Simulation summary

α-cristobalite SiO2(101) with 4.9 single silanols per nm², band of the Hf-O stretch of OH bonded to Hf (mixed with the motion of the slab's own bonds; the highest in wavenumber of 3 such; one mode per cell) at the reacting site before the step Hf-O-H* + ZnEt2 → Hf-O-ZnEt* + C2H6 (earlier: HfCl4 binds at O-H and loses Cl as HCl, then H2O replaces the grafted group's Cl with OH, releasing HCl (three times)), 1.6 nm² cell by rev-vdW-DF2 → mean bond distance of the stretching bonds 1.925 angstrom
GeAsSe (No. 52), Cl_i defect by r2SCAN+rVV10 (remark: this charge state isn't settled) → shortest Cl–Se bond length, q = 0 2.80 angstrom, shortest Cl–Ge bond length, q = -3 2.78 angstrom
ZnO (wurtzite), Al content 4.17% of cation sites, compensating cation vacancies 2.08% of cation sites, stress-free, one quasi-random Zn45Al2O48 cell, single domain by r2SCAN meta-GGA (remark: not checked against measurements) → piezoelectric tensor element e33 1.29 C/m², piezoelectric tensor element e31 -0.59 C/m², piezoelectric tensor element e15 -0.49 C/m², effective piezoelectric stress coefficient e31,f of a clamped film -1.23 C/m²
V_As near the In0.5Ga0.5As/InP(001) interface, with the In0.5Ga0.5As pseudomorphic, 0.8 Å into the In0.5Ga0.5As from interface 1, at a site bonded to 1 Ga + 3 In by HSE06 hybrid DFT (remark: one site in one model; one charge is only metastable; not converged with the cell's size; this method missed its lab check) → thermodynamic charge transition level ε(-1/-2) referenced to the In0.5Ga0.5As valence band maximum 1.10 eV, distance below the In0.5Ga0.5As CBM of the Fermi level at which charge states -1 and -2 have equal formation energy -0.58 eV, thermodynamic charge transition level ε(-1/-2) referenced to the InP valence band maximum 1.56 eV, distance below the InP CBM of the Fermi level at which charge states -1 and -2 have equal formation energy -0.24 eV, thermodynamic charge transition level ε(-2/-3) referenced to the In0.5Ga0.5As valence band maximum 1.24 eV, distance below the In0.5Ga0.5As CBM of the Fermi level at which charge states -2 and -3 have equal formation energy -0.72 eV
amorphous InGaZnO_x (In/Ga/Zn molar ratio 1/3/6), O atom (bonded to 1 Ga and 3 Zn; 3.28 Å from the defect) at interstitial H (charge +1; as a hydroxyl; nearest metals Zn at 2.4 Å, Zn at 2.4 Å, Zn at 2.5 Å, In at 2.8 Å and Ga at 2.8 Å) by HSE06 on r2SCAN geometries (remark: such values missed their lab check; a learned potential made the glass; includes a lasting rearrangement of the glass) → ¹⁷O C_Q 2.91 MHz
pre-reaction complex for the gas-phase abstraction reaction AlCl3 + GeH3 → AlCl2 + GeH3Cl, doublet by ωB97X-D3(BJ) → entropy minus the summed entropies of the isolated reactants, all at 1 bar and 298 K -132.0 J/(mol K), Al–Ge bond length (additional bond between the reactants) 2.74 angstrom, MBO(Al–Ge) for the additional bond between reactants 1 and 2 0.43, Hirshfeld charge of the first reactant fragment -0.21 e, net spin population on the first reactant fragment 0.35
monolayer NbOClBr of NbOI2 type, Cl-top and Br-bottom, relaxed from a polar start by PBEsol with spin-orbit coupling (remark: not checked against measurements) → valence band maximum relative to the vacuum above (at 0.50 of the way from X to S) -6.005 eV, E_CBM at Y w.r.t. the vacuum above the top surface -5.228 eV
beta-gallium oxide (No. 12), Be_Ga defect, tetrahedral Ga site, charge +1, no free-carrier scattering, 1e20 defects/cm³ by PBEsol (partly with r2SCAN force constants) + T-matrix and Boltzmann transport (remark: the same calculation in r2SCAN missed its lab check on dopants that give free carriers; the defect's scattering is probably a little low; the longest shear waves are probably too slow) → average phonon-defect scattering rate at 1 THz due to force-constant changes only 1.3 ns⁻¹
CuZn (No. 221), in tension along [100], other stresses relaxed by r2SCAN meta-GGA → transverse strain perpendicular to the loading direction and to [010] at 7.5% tensile strain -3.5 %
InGaZnO4 (amorphous), reaction Ga-O + CH3OH → Ga-OCH3 + H-O of one molecule with one Ga-O bond, lowest found in a search over such bonds by r2SCAN on r2SCAN+rVV10 geometries (remark: barely checked against measurements; a learned potential made the glass; probably about 0.2 eV too low, to judge by coupled cluster on molecules; the search is unsure in glasses with a metal; the molecule may have easier ways to react) → ETS (vs. free gas + empty glass) 1.12 eV
second transition state in the aqueous cleavage of the Sn-O bond of SnF3-OSi(OH)3 (a cluster model of a silicate of Sn) by HF2⁻, 3 further explicit waters, etchant at 1 mol/L, a path on which the metal first binds the new group; at this point: Sn-F forms and H transfer by B3LYP-D4/C-PCM → length of the Sn–O bond to the leaving group 1.960 angstrom, magnitude of the imaginary wavenumber 63 cm⁻¹, tin–fluorine separation along the forming bond 3.244 angstrom, ∠(incoming group···central atom–leaving group) 73 degrees
InAlP2 (P-4m2), interstitial Co by r2SCAN meta-GGA (remark: a lower state may be missing) → number of unpaired spins in charge state +2 3, number of unpaired spins in charge state +1 2, number of unpaired spins in charge state 0 1, number of unpaired spins in charge state -1 0.0, m_loc(Co), q = +2, PAW-sphere projection 2.10 μB, m_loc(Co), q = +1, PAW-sphere projection 1.74 μB
HI* → H* + I* on PF3-precovered Mo(110) (3.6 PF3/nm²), 1.12 nm² cell by RPBE//rev-vdW-DF2 (remark: the saddle is mainly another motion than the bond's breaking; the top lies below the separated reactants or products) → activation barrier relative to the adsorbed reactant -0.06 eV, reverse reaction barrier with respect to separately adsorbed products 2.36 eV
near-interface O vacancy in Al2SiO5/GaN(0001), 3.3 Å into the amorphous Al2SiO5 from interface 1, the Ga face, (0001), of GaN against Al2SiO5, at a site bonded to 2 Al + 1 Si by HSE06 hybrid DFT (remark: one site in one model; this method missed its lab check) → isotropic part of the 29Si hyperfine tensor at the atom with the largest spin, charge state +1 -465.7 MHz
interstitial Co in low-density vitreous SiO2, charge 0, mean over cells' lowest sites by DD-PBE0 on r2SCAN geometries (remark: not checked against measurements; the glass is a bond-switching model) → solution energy relative to an isolated Co atom 0.87 eV
aluminum nitride (AlN), Tc_Al defect, charge -1, spin 5/2, about C3v symmetry, nucleus: Al with 4 N at 1.89 Å, 5.05 Å from the atom with the most spin by HSE06 hybrid DFT (remark: the isotropic part lacks core polarization) → ²⁷Al Fermi contact coupling A_iso 3.14 MHz, ²⁷Al anisotropic hyperfine constant b (A∥ = a + 2b) 0.34 MHz
rhombohedral BaTiO3 (R3m), Cd on Ti's site by r2SCAN meta-GGA → Bader charge of the Cd atom in charge state 0 1.32 e, Bader charge of the Cd atom in charge state -2 1.32 e
gas-phase oxidative addition TaHCp2 + N2H4 → TaH(NH2)2Cp2 by transition-state theory with Eckart tunneling on ωB97M-V//ωB97X-D3(BJ) (remark: this method missed its lab check on rates; needs a change of spin, so may be far slower; may be far slower at low pressure; a path in another spin may be far faster; strong spin-orbit coupling is left out) → decadic logarithm of the limiting high-pressure reaction probability per collision for the S = 1 pathway at 100 °C -23.8, decadic logarithm of the limiting high-pressure reaction probability per collision for the S = 1 pathway at 200 °C -21.2, decadic logarithm of the limiting high-pressure reaction probability per collision for the S = 1 pathway at 300 °C -18.7, decadic logarithm of the limiting high-pressure reaction probability per collision for the S = 1 pathway at 400 °C -16.7
interstitially incorporated Ti in amorphous LaAlO3, charge +1, mean over cells by HSE06 on r2SCAN geometries (remark: not checked against measurements; a learned potential made the glass; charge or spin leaves the guest in some cells; an electronic state is unsure) → activation barrier for moving 10 Å from the ground-state site 2.93 eV
aqueous-phase Si–N bond breaking by H3PO4 in silicon nitride modeled by the Si(NHSiH3)2(NH2)-NH2 cluster, 3 further explicit waters, etchant at 1 mol/L, associative path by ωB97M-V/SMD//B3LYP-D4 (remark: this method missed its lab check; the change with temperature is unreliable; rough, as its top isn't a saddle; ωB97M-V's Si-N barriers are far below those from measured etch rates) → Gibbs free energy of activation ΔG‡ at 80 °C for the greatest climb from the reactants or any previously reached minimum 24.9 kJ/mol, decadic logarithm of the Eyring–Polanyi rate per bond in s⁻¹ at 80 °C with etchant at 1 mol dm⁻³ 9.2, decadic logarithm of the Eyring–Polanyi rate per bond in s⁻¹ at 160 °C with etchant at 1 mol dm⁻³ 7.8
amorphous GaZnO_x (Ga/Zn = 1/2), O atom (bonded to 1 Ga and 2 Zn at 1.85 to 1.93 Å), defect-free, quenched sample 7 by r2SCAN meta-GGA (remark: such values missed their lab check; a learned potential made the glass) → ¹⁷O C_Q 4.81 MHz, quadrupolar asymmetry parameter ηQ 0.54
addition of H2O to aqueous [TiO(H3SiO4)2(H2O)2] with loss of H⁺ to form [Ti(H3SiO4)2(OH)3(H2O)]⁻, ligand, in any protonation state: silicate by r2SCAN-D4/SMD//B3LYP-D4 with 12 explicit outer waters (remark: the same calculation in ωB97M-V/SMD missed its lab check; the method's mean absolute error on like measurements is 2.6 log units) → acid ionization constant (pK_a) at 25 °C 7.3
elementary step Al(C2H5)2(ads) + CuCl(ads) → Al(C2H5)2Cl(ads) + Cu(ads) on η2-CuAl(001) (Al/Cu termination, axes b < c < a) by harmonic transition-state theory on r2SCAN+rVV10//rev-vdW-DF2 (remark: the same calculation in rev-vdW-DF2 missed its lab check on barriers; the path's real top is probably higher; only an estimate, as no saddle converged) → log10 k_fwd (s⁻¹ per site, unit coverages) at 200 °C 5.1, log10 k_fwd (s⁻¹ per site, unit coverages) at 300 °C 6.4, log10 k_fwd (s⁻¹ per site, unit coverages) at 400 °C 7.4, log₁₀(k_−1/s⁻¹), reverse step, per site with θ = 1 for each reacting adsorbate, T = 300 °C 7.8
monoclinic zirconia, Hf_Zr–Si_Zr pair, charge -1, spin 1/2, about C1 symmetry, nucleus: O with 3 Zr at 2.08 to 2.14 Å, 2.84 Å from the atom with the most spin by r2SCAN on HSE06 geometries (remark: in a test radical the isotropic part was over 25% off the all-electron value) → ¹⁷O A_iso -41.6 MHz, ¹⁷O anisotropic HFCC A_aniso (A∥ = A_iso + 2A_aniso) -3.80 MHz
S-adsorbed Nb(110) (θ = 19.6 S/nm², initially adsorbate-free surface), reaction H2S(g) → S(surface) + H2(g), 0.92 nm² cell by rev-vdW-DF2//r2SCAN+rVV10 (remark: r2SCAN+rVV10 missed its lab check; a rebuilt layer, which a real surface needn't reach) → mean energy of reaction for building up this coverage from zero -2.35 eV
amorphous InZnO_x (In/Zn = 1/2), O atom (bonded to 1 In and 3 Zn; 2.96 Å from the defect) at an O vacancy holding one H (charge -1; as H on metal; the missing O was bonded to 2 In and 2 Zn; nearest metals In at 1.9 Å, Zn at 2.1 Å, Zn at 2.1 Å, In at 2.2 Å and Zn at 3.5 Å) by LAK on r2SCAN geometries (remark: such values missed their lab check; a learned potential made the glass; it may ionize in a larger cell; metals trap two of the electrons, and in HSE06 such forms are almost never as stable as charge +1) → ¹⁷O C_Q 1.25 MHz
ScAl (No. 221), solute Ga atoms, rich limits set by the pure elements or spontaneous vacancies, ignoring other compounds by r2SCAN meta-GGA (remark: this method missed its lab check; this route is in doubt) → Q (V_Sc mechanism, equilibrium, Sc-rich, from the most stable site) 4.61 eV, activation energy for Al-vacancy-mediated diffusion at equilibrium under Sc-rich conditions, referenced to the most stable site 3.11 eV, activation energy for Sc-vacancy-mediated diffusion at equilibrium under Al-rich conditions, referenced to the most stable site 1.65 eV, Q (V_Al mechanism, equilibrium, Al-rich, from the most stable site) 4.10 eV
reaction AlH(Me-amd)* → Al(Me-amd)* + H* on Al/Cu-terminated θ-CuAl2(101), Me-amd: N,N'-dimethylacetamidinate by harmonic transition-state theory on optB88-vdW//rev-vdW-DF2 (remark: the same calculation in rev-vdW-DF2 missed its lab check on barriers) → log10(kf/s⁻¹) at 200 °C 8.9, log10(kf/s⁻¹) at 300 °C 9.5, log10(kf/s⁻¹) at 400 °C 9.9, log₁₀(k_−1/s⁻¹), reverse step, per site with θ = 1 for each reacting adsorbate, T = 300 °C 9.8
Al-O bond breaking by H2O2(aq), without O-O scission, in Al2O3 modeled as an AlCl2(H2O)-OAl(OH)2(H2O) cluster, 3 further explicit waters, etchant at 1 mol/L, a path on which the metal first binds the new group by ωB97M-V/SMD//B3LYP-D4 (remark: this method missed its lab check; the metal has fewer neighbors than in many solids, so may react far more easily than its film; the metal may hold too few waters; ωB97M-V's barriers on metals are below measured ones; forms with a further bridge, which can be much lower, were left out) → Gibbs free energy of activation ΔG‡ at 25 °C for the greatest climb from the reactants or any previously reached minimum 53.0 kJ/mol, decadic logarithm of the Eyring–Polanyi rate per bond in s⁻¹ at 25 °C with etchant at 1 mol dm⁻³ 3.5
SiO2 on Si0.75Ge0.25(110) strained to Si, Si dangling bond (backed by three Si, a centre of the Pb family) near the interface, 0.9 Å into the Si0.75Ge0.25 from interface 1, total charge 0, reaction: Si-H → bare Si + H on a nearby anion by HSE06 + transition-state theory with a kT/h prefactor (remark: one path at one site in one model; this method missed its lab check) → log10 of the ZPE-corrected forward rate constant in s⁻¹ at 125 °C -12.9, log10 of the ZPE-corrected forward rate constant in s⁻¹ at 400 °C -2.1
zircon-type hafnium silicate, N_O–P_Si pair, charge -1, spin 1/2, about C1 symmetry, nucleus: Hf with 8 O at 2.17 to 2.30 Å, with the most spin by r2SCAN on HSE06 geometries (remark: hardly checked against measurements for such a metal; this charge is never the stable one; the orbital term is left out, and may be large; the isotropic part lacks core polarization) → Hf-177 isotropic HFCC -124 MHz, ¹⁷⁷Hf anisotropic hyperfine parameter b (A∥ = a + 2b) -13.8 MHz
gaseous GeCl3(O2CH), name: trichloro(formato)germane by binary-encounter-Bethe (BEB) theory on G0W0 levels//ωB97X-D3(BJ) (remark: this method missed its lab check) → maximum total electron ionization cross section σ_max 17.2 Å²